HSE12s run on Au2Pd3Sn2 (space group C2/m), Cd atom occupying an Au lattice site (CdAu), 1 in 8 finished: density of states within about 0.4 eV of the Fermi level = 0.282 states/eV per atom
N12 run on Co2Si2Zr (space group I4/mmm), Pd atom occupying a Co lattice site (PdCo), 1 in 10 finished: density of states within about 0.4 eV of the Fermi level = 0.607 states/eV per atom
DFT (LDA) run on ordered Zr0.5Ti0.5Se2 (space group P2/m), Na atom occupying a Zr lattice site (NaZr), 1 in 4 finished: density of states within about 0.4 eV of the Fermi level = 0.277 states/eV per atom
r2SCAN+SOC run on Pt3Al (space group P4/mbm), Au substituting for Al, 1 in 8 finished: density of states within about 0.4 eV of the Fermi level = 0.652 states/eV per atom
DFT-PBEsol run on GaMn2Ta (space group Fm-3m), neutral interstitial H (H_i), 32-atom cell finished: density of states within about 0.4 eV of the Fermi level = 0.763 states/eV per atom, spin polarisation near the Fermi level = -70.65 %, net spin moment of the cell = 14.68 μB, largest spin moment on one atom = 1.166 μB
r2SCAN+rVV10 run on Cr2Rh (space group Fd-3m), Mn atom occupying a Cr lattice site (MnCr), 1 in 16 finished: density of states within about 0.4 eV of the Fermi level = 0.825 states/eV per atom
r2SCAN+rVV10 run on MnTe6Ti2, Cl atom occupying a Te lattice site (ClTe) (next to 2 Mn and 1 Ti) in a sheet, 1 in 18 finished: density of states within about 0.4 eV of the Fermi level = 0.329 states/eV per atom, spin polarisation near the Fermi level = 39.65 %, net spin moment of the cell = 11.23 μB, largest spin moment on one atom = 3.998 μB
HSEsol run on Hf3PdSb2Zr3 (space group P31m), neutral Zr vacancy (VZr), 27-atom cell finished: density of states within about 0.4 eV of the Fermi level = 0.576 states/eV per atom